Within r²SCAN+rVV10, a parallel bilayer of MgBr2 on ZrSe2 in AbC BcA stacking (sites lettered from the bottom, anions in capitals, strained to a common lattice) (remark: not checked against measurements) is found to have a valence band maximum at the Γ point with respect to the top-surface vacuum level of -5.946 eV, a layer 1 contribution to the VBM (layers counted from the bottom) of 100 %, a layer 2 contribution to the VBM (layers counted from the bottom) of 0.00 %, an E_CBM(M) − E_vac (top side) of -5.081 eV, a CBM weight on layer 1 from the bottom of 100 % and a CBM weight on layer 2 from the bottom of 0.00 %.
Within r²SCAN+rVV10, a bilayer of GaSe-type GaInSe2 (Se-Ga-In-Se from the bottom) on ZrSe2 in AbC BaaB stacking (stacking written from the bottom layer up, anion sites capitalized, lattice mismatch fully accommodated by strain) (remark: not checked against measurements) is found to have an E_VBM relative to the top-surface vacuum level, at k = Γ + 0.18(K − Γ) of -6.252 eV, a layer 1 contribution to the VBM (layers counted from the bottom) of 18 %, a layer 2 contribution to the VBM (layers counted from the bottom) of 82 %, an E_CBM(M) − E_vac (top side) of -5.457 eV, a CBM weight on layer 1 from the bottom of 99 % and a CBM weight on layer 2 from the bottom of 1 %.
Within HSE06 on r²SCAN+rVV10 geometries, single-layer SnS-type PbGeSe2 with upper Ge/Se and lower Pb/Se atoms (after relaxation of an initially polar structure) (remark: not checked against measurements; another form is lower than the polar one) is found to have a valence band maximum relative to the vacuum above, at 0.83 of the way from Γ to X of -5.350 eV and a conduction band edge at Y with respect to the vacuum level above the slab of -3.871 eV.
a bilayer of GaSe-type Ga2SSe (S-Ga-Ga-Se from the bottom) on HfS2 in AbC BccB stacking (stacking written from the bottom layer up, anion sites capitalized, lattice mismatch fully accommodated by strain) was studied in rev-vdW-DF2 (remark: not checked against measurements), where its valence band edge E_v relative to the vacuum above the top surface equals -6.031 eV and its conduction band minimum relative to the top vacuum level equals -5.043 eV.
Within LDA, a bilayer of SnSSe (Se-Sn-S from the bottom) on HfSe2 in AbC AbC stacking (sites lettered from the bottom, anions in capitals, strained to a common lattice) (remark: not checked against measurements) is found to have a valence band edge E_v relative to the vacuum above the top surface of -5.937 eV and a conduction band minimum relative to the top vacuum level of -5.737 eV.
a 6-layer stack of BN in Ab Bc Ca Bc Ca Ab stacking (sites lettered from the bottom, anions in capitals) was studied in optB86b-vdW (remark: not checked against measurements), where its valence band edge E_v relative to the vacuum above the top surface equals -5.577 eV and its conduction band minimum relative to the top vacuum level equals -1.532 eV.
a bilayer of GaSe-type Ga2SeTe (Se-Ga-Ga-Te from the bottom) in AbbA CbbC stacking (sites lettered from the bottom, anions in capitals) was studied in LDA (remark: not checked against measurements), where its valence band edge E_v relative to the vacuum above the top surface equals -4.983 eV and its conduction band minimum relative to the top vacuum level equals -4.043 eV.
a parallel bilayer of CdI2-type ZnBr2 on HfSe2, strained to a common lattice, AbC AbC stacked (stacking written from the bottom layer up, anion sites capitalized, lattice mismatch fully accommodated by strain) was studied in LDA (remark: not checked against measurements), where its valence band edge E_v relative to the vacuum above the top surface equals -5.417 eV and its conduction band minimum relative to the top vacuum level equals -5.167 eV.
Within PBEsol with spin-orbit coupling, a CuInP2S6-type monolayer of AgSbP2Se6 (relaxed from a polar start, dipole pointing down) (remark: not checked against measurements) is found to have an E_v relative to the top-surface vacuum level (maximum at k = 0.50 × ΓM from Γ) of -5.254 eV and a CBM energy at the Γ point referenced to the top-surface vacuum level of -4.060 eV.
a bilayer of HfSSe (S-Hf-Se from the bottom) on HfSSe (Se-Hf-S from the bottom) in AcB CaB stacking (sites lettered from the bottom, anions in capitals) was studied in LDA (remark: not checked against measurements), where its valence band edge E_v relative to the vacuum above the top surface equals -5.815 eV and its conduction band minimum relative to the top vacuum level equals -5.390 eV.
Within rev-vdW-DF2 with spin-orbit coupling, the PtSSe-on-PtS2 bilayer, AbC AbC stacked, with the PtSSe layer ordered S-Pt-Se upward (stacking written from the bottom layer up, anion sites capitalized, lattice mismatch fully accommodated by strain) (remark: not checked against measurements) is found to have an E_VBM relative to the top-surface vacuum level, at k = Γ + 0.23(K − Γ) of -5.004 eV, a layer 1 contribution to the VBM (layers counted from the bottom) of 40 %, a layer 2 contribution to the VBM (layers counted from the bottom) of 60 %, an E_CBM(0.87 Γ→K) − E_vac (top side) of -4.462 eV, a CBM weight on layer 1 from the bottom of 26 % and a CBM weight on layer 2 from the bottom of 74 %.
a bilayer of α-In2Se3-type Al2Se3 (fourfold side down) on α-In2Se3-type Al2Se3 (fourfold side up) in AcBbA CbBaC stacking (sites lettered from the bottom, anions in capitals) was studied in r²SCAN+rVV10 (remark: not checked against measurements), where its E_v relative to the top-surface vacuum level (maximum at k = 0.24 × ΓM from Γ) equals -6.853 eV, its layer 1 contribution to the VBM (layers counted from the bottom) equals 50 %, its layer 2 contribution to the VBM (layers counted from the bottom) equals 50 %, its E_CBM(M) − E_vac (top side) equals -4.940 eV, its CBM weight on layer 1 from the bottom equals 50 % and its CBM weight on layer 2 from the bottom equals 50 %.
Within rev-vdW-DF2, a MoS2 6-layer with stacking sequence AbA/BcB/CaC/BcB/CaC/BcB (stacking sequence read from the bottom up, capital letters denote anions) (remark: not checked against measurements) is found to have a valence band edge E_v relative to the vacuum above the top surface of -5.479 eV and a conduction band minimum relative to the top vacuum level of -4.563 eV.
a bilayer of GaSe-type GaInS2 (S-In-Ga-S from the bottom) on SnSe2 in AbC AbbA stacking (stacking written from the bottom layer up, anion sites capitalized, lattice mismatch fully accommodated by strain) was studied in rev-vdW-DF2 (remark: not checked against measurements), where its valence band edge E_v relative to the vacuum above the top surface equals -5.765 eV and its conduction band minimum relative to the top vacuum level equals -5.125 eV.
Within rev-vdW-DF2 with spin-orbit coupling, a parallel bilayer of MgI2 in AbC AbC stacking (sites lettered from the bottom, anions in capitals) (remark: not checked against measurements) is found to have a valence band maximum at the Γ point with respect to the top-surface vacuum level of -6.169 eV, a layer 1 contribution to the VBM (layers counted from the bottom) of 50 %, a layer 2 contribution to the VBM (layers counted from the bottom) of 50 %, an E_CBM(M) − E_vac (top side) of -2.957 eV, a CBM weight on layer 1 from the bottom of 50 % and a CBM weight on layer 2 from the bottom of 50 %.
a bilayer of GaSe-type In2SSe (S-In-In-Se from the bottom) on InSe in AbbA CbbC stacking (sites lettered from the bottom, anions in capitals, strained to a common lattice) was studied in rev-vdW-DF2 (remark: not checked against measurements), where its valence band edge E_v relative to the vacuum above the top surface equals -5.789 eV and its conduction band minimum relative to the top vacuum level equals -4.838 eV.
Within rev-vdW-DF2 with spin-orbit coupling, a bilayer of SnSSe (Se-Sn-S from the bottom) on ZrSe2 in AbC BcA stacking (sites lettered from the bottom, anions in capitals, strained to a common lattice) (remark: not checked against measurements; rough, as the gap is nearly or fully closed) is found to have a valence band maximum at the Γ point with respect to the top-surface vacuum level of -5.989 eV, a layer 1 contribution to the VBM (layers counted from the bottom) of 98 %, a layer 2 contribution to the VBM (layers counted from the bottom) of 2 %, an E_CBM(M) − E_vac (top side) of -5.862 eV, a CBM weight on layer 1 from the bottom of 69 % and a CBM weight on layer 2 from the bottom of 31 %.
a bilayer of GaSe-type Ga2SSe (Se-Ga-Ga-S from the bottom) on SnS2 in AbC BccB stacking (stacking written from the bottom layer up, anion sites capitalized, lattice mismatch fully accommodated by strain) was studied in optB86b-vdW (remark: not checked against measurements), where its valence band edge E_v relative to the vacuum above the top surface equals -6.226 eV and its conduction band minimum relative to the top vacuum level equals -5.583 eV.
Within LDA, a bilayer of MoSiGeN4 (N-Si-N-Mo-N-Ge-N from the bottom) on MoSi2N4 in AbBcBbA BcCaCcB stacking (sites lettered from the bottom, anions in capitals, strained to a common lattice) (remark: not checked against measurements) is found to have a valence band edge E_v relative to the vacuum above the top surface of -5.875 eV and a conduction band minimum relative to the top vacuum level of -4.490 eV.
4-layer GaS with AbbA CaaC AbbA BccB stacking (stacking sequence read from the bottom up, capital letters denote anions) was studied in optB86b-vdW (remark: not checked against measurements), where its valence band edge E_v relative to the vacuum above the top surface equals -5.903 eV and its conduction band minimum relative to the top vacuum level equals -4.121 eV.
a bilayer of H-WSTe (S-W-Te from the bottom) in AbA CaC stacking (stacking sequence read from the bottom up, capital letters denote anions) was studied in r²SCAN+rVV10 (remark: not checked against measurements; rough, as the gap is nearly or fully closed), where its valence band maximum at the Γ point with respect to the top-surface vacuum level equals -3.151 eV, its layer 1 contribution to the VBM (layers counted from the bottom) equals 98 %, its layer 2 contribution to the VBM (layers counted from the bottom) equals 2 %, its conduction band edge at K with respect to the vacuum level above the slab equals -3.118 eV, its CBM weight on layer 1 from the bottom equals 0.00 % and its CBM weight on layer 2 from the bottom equals 100 %.
the AbbA BaaB-stacked GaSe-type Ga2SSe bilayer, upper layer Se-Ga-Ga-S and lower layer S-Ga-Ga-Se from the bottom (stacking sequence read from the bottom up, capital letters denote anions) was studied in LDA (remark: not checked against measurements), where its valence band edge E_v relative to the vacuum above the top surface equals -5.947 eV and its conduction band minimum relative to the top vacuum level equals -4.163 eV.
bilayer In2S3 in the α-In2Se3 structure with oppositely polarized layers (tetrahedral sides inward, AcBbA BcCaB stacking) (P = 8 GPa along the layer normal, ABC notation starting at the bottom, uppercase for anion sites) was studied in r²SCAN+rVV10 (remark: not checked against measurements; a layer's own planes slip at some shifts, so it may keep its form only by symmetry), where its E_v relative to the top-surface vacuum level (maximum at k = 0.33 × ΓM from Γ) equals -7.445 eV, its layer 1 contribution to the VBM (layers counted from the bottom) equals 100 %, its layer 2 contribution to the VBM (layers counted from the bottom) equals 0.00 %, its CBM energy at the Γ point referenced to the top-surface vacuum level equals -6.006 eV, its CBM weight on layer 1 from the bottom equals 41 % and its CBM weight on layer 2 from the bottom equals 59 %.
a bilayer of GaSe-type Ga2SeTe (Se-Ga-Ga-Te from the bottom) on ZrSe2 in AbC BccB stacking (sites lettered from the bottom, anions in capitals, strained to a common lattice) was studied in rev-vdW-DF2 with spin-orbit coupling (remark: not checked against measurements; rough, as the gap is nearly or fully closed), where its valence band maximum at the Γ point with respect to the top-surface vacuum level equals -4.665 eV, its layer 1 contribution to the VBM (layers counted from the bottom) equals 0.00 %, its layer 2 contribution to the VBM (layers counted from the bottom) equals 100 %, its E_CBM(M) − E_vac (top side) equals -4.690 eV, its CBM weight on layer 1 from the bottom equals 98 % and its CBM weight on layer 2 from the bottom equals 2 %.
Within r²SCAN+rVV10, an α-In2Se3-type monolayer of Ga2Se2Te (Se-Ga-Se-Ga-Te from the bottom) (the polar form is the one with its fourfold metal below, in the reversed form with its fourfold metal above, on the polar form's lattice) (remark: not checked against measurements) is found to have an E_v relative to the top-surface vacuum level (maximum at k = 0.29 × ΓM from Γ) of -5.026 eV and a conduction band edge at a fraction 0.92 of the Γ→M path, referenced to the vacuum level above the slab of -3.474 eV.
Within rev-vdW-DF2 with spin-orbit coupling, a bilayer of PtSSe (S-Pt-Se from the bottom) in AbC AcB stacking (stacking sequence read from the bottom up, capital letters denote anions) (remark: not checked against measurements) is found to have an E_VBM relative to the top-surface vacuum level, at k = Γ + 0.25(K − Γ) of -4.970 eV, a layer 1 contribution to the VBM (layers counted from the bottom) of 63 %, a layer 2 contribution to the VBM (layers counted from the bottom) of 37 %, a conduction band edge at a fraction 0.50 of the Γ→M path, referenced to the vacuum level above the slab of -4.389 eV, a CBM weight on layer 1 from the bottom of 23 % and a CBM weight on layer 2 from the bottom of 77 %.
Within rev-vdW-DF2 with spin-orbit coupling, a bilayer of GaSe-type In2SeTe (Se-In-In-Te from the bottom) in AbbA CaaC stacking (stacking sequence read from the bottom up, capital letters denote anions) (remark: not checked against measurements) is found to have a valence band maximum at the Γ point with respect to the top-surface vacuum level of -4.991 eV, a layer 1 contribution to the VBM (layers counted from the bottom) of 99 %, a layer 2 contribution to the VBM (layers counted from the bottom) of 1 %, a CBM energy at the Γ point referenced to the top-surface vacuum level of -4.514 eV, a CBM weight on layer 1 from the bottom of 40 % and a CBM weight on layer 2 from the bottom of 60 %.
AbA BcB-stacked H-MoSTe on MoSe2, with H-MoSTe ordered Te-Mo-S from the bottom (stacking written from the bottom layer up, anion sites capitalized, lattice mismatch fully accommodated by strain) was studied in HSE06 on r²SCAN+rVV10 geometries (remark: not checked against measurements), where its valence band maximum at the Γ point with respect to the top-surface vacuum level equals -6.375 eV, its layer 1 contribution to the VBM (layers counted from the bottom) equals 1 %, its layer 2 contribution to the VBM (layers counted from the bottom) equals 99 %, its conduction band edge at K with respect to the vacuum level above the slab equals -5.447 eV, its CBM weight on layer 1 from the bottom equals 100 % and its CBM weight on layer 2 from the bottom equals 0.00 %.
Within r²SCAN+rVV10, a bilayer of MoSiGeN4 (N-Ge-N-Mo-N-Si-N from the bottom) on MoSiGeN4 (N-Si-N-Mo-N-Ge-N from the bottom) in AbBcBbA CbBaBbC stacking (stacking sequence read from the bottom up, capital letters denote anions) (remark: not checked against measurements) is found to have a valence band maximum at the Γ point with respect to the top-surface vacuum level of -5.182 eV, a layer 1 contribution to the VBM (layers counted from the bottom) of 50 %, a layer 2 contribution to the VBM (layers counted from the bottom) of 50 %, a conduction band edge at K with respect to the vacuum level above the slab of -3.806 eV, a CBM weight on layer 1 from the bottom of 50 % and a CBM weight on layer 2 from the bottom of 50 %.
single-layer SnS-type PbGeTe2 with upper Ge/Te and lower Pb/Te atoms (after relaxation of an initially polar structure) was studied in r2SCAN (remark: not checked against measurements), where its valence band edge E_v relative to the vacuum above the top surface equals -4.941 eV and its conduction band minimum relative to the top vacuum level equals -3.670 eV.
Within optB86b-vdW, a bilayer of H-MoSTe (Te-Mo-S from the bottom) on H-MoSTe (S-Mo-Te from the bottom) in AbA CbC stacking (sites lettered from the bottom, anions in capitals) (remark: not checked against measurements) is found to have a valence band edge E_v relative to the vacuum above the top surface of -6.072 eV and a conduction band minimum relative to the top vacuum level of -5.100 eV.
Within rev-vdW-DF2 with spin-orbit coupling, a bilayer of HfSSe (Se-Hf-S from the bottom) on HfS2 in AbC BaC stacking (sites lettered from the bottom, anions in capitals, strained to a common lattice) (remark: not checked against measurements) is found to have a valence band maximum at the Γ point with respect to the top-surface vacuum level of -5.714 eV, a layer 1 contribution to the VBM (layers counted from the bottom) of 0.00 %, a layer 2 contribution to the VBM (layers counted from the bottom) of 100 %, an E_CBM(M) − E_vac (top side) of -5.390 eV, a CBM weight on layer 1 from the bottom of 98 % and a CBM weight on layer 2 from the bottom of 2 %.